Calculations on Sc on Hf's site next to Si on Hf's site in HfO2 (space group Pca21) (charge -2, spin 1/2, about C1 symmetry, nucleus: O with 1 Si at 1.70 Å and 2 Hf at 2.09 to 2.24 Å, 1.7 Å from the atom with the most spin) with DD-PBE0 on HSE06 geometries (remark: the electron may be partly the host's own) yield an a_iso(¹⁷O) of -38.5 MHz, a ¹⁷O anisotropic HFCC A_aniso (A∥ = A_iso + 2A_aniso) of -6.53 MHz and a spin density integrated over the atom's Voronoi cell of 0.040 electrons.
Calculations on Hf at the Al position next to a vacancy on the O sublattice (Hf_Al–V_O) in corundum (Al2O3) (charge -1, spin 1, about C1 symmetry, nucleus: O with 4 Al at 1.82 to 1.97 Å, 3.15 Å from the atom with the most spin) with r2SCAN on HSE06 geometries (remark: the ground state is unsure; in a test radical the isotropic part was over 25% off the all-electron value) yield an a_iso(¹⁷O) of -27.0 MHz and a ¹⁷O anisotropic HFCC A_aniso (A∥ = A_iso + 2A_aniso) of -3.22 MHz.